crystal; space group; system; functional; remark; result
ZnCdS2; #6; -; HSE06; -; "calculated largest E_g near the Fermi energy 2.514 eV; calculated occupied-unoccupied gap 2.514 eV"
Zr2HfCa3N6; #12; (100) surface, thickness t = 7.0 Å; HSE06; -; "mean NN distance 2.225 angstrom; z_max − z_min of the slab's atomic positions 4.903 angstrom; separation of the closest pair of atoms 2.102 angstrom"
CuPdSr2As2; #187; neutral arsenic on the copper site (AsCu), pure-element reservoirs, 24-atom supercell; HSE06; doubtful: it includes the strain energy of another functional's geometry; defect formation enthalpy ΔH_f 0.53 eV
stannite SnHgCu2Se4; -; ruthenium substituting for tin (RuSn), 1/5 substitution; PBEsol; -; calculated occupied-unoccupied gap 0.000 eV
Zn2Hg3CdS6; #156; neutral sulfur on the mercury site (SHg) (site 3 of 3), calculated in a cell of 36 atoms; HSE06; -; "average outward breathing displacement of the defect's nearest neighbours -0.096 angstrom; largest atomic shift in the host crystal 0.533 angstrom"
Sn4PbMgSe6; #10; neutral tin vacancy defect (VSn) (site 2 of 2), pure-element reservoirs, 24-atom supercell; rSCAN; -; defect formation enthalpy ΔH_f 0.50 eV
CV2; #164; bismuth substituting for vanadium (Bi_V), 1/18 substitution; r²SCAN; -; ΔE_sub 5.39 eV
AlCaGeO4F; #15; -; HSE06+BSE; -; 589 nm refractive index with excitonic contributions included 1.803
HgSrO2; #166; -; HSE06; -; calculated minimum direct energy gap 4.255 eV
MnFe2Ni3; P4/nmm; -; SevenNet-0 (machine-learned potential); -; formation energy from the elements 0.01 eV/atom
Mg4La5Al; P4/mmm; (110) surface, 8.2 Å film; PET-OMat-S (machine-learned potential); -; E_surf 0.70 J m-2
Ta2FeBa3O9; #164; neutral oxygen vacancy defect (VO) (next to 2 Ta), calculated in a cell of 30 atoms; HSE06; -; "density of electronic states g(E) within roughly 0.4 eV on either side of the Fermi level 0.035 states/eV per atom; spin polarization near E_F -21.18 %; M_tot per cell 7.998 Bohr magnetons; maximum atom-resolved spin moment 3.617 Bohr magnetons"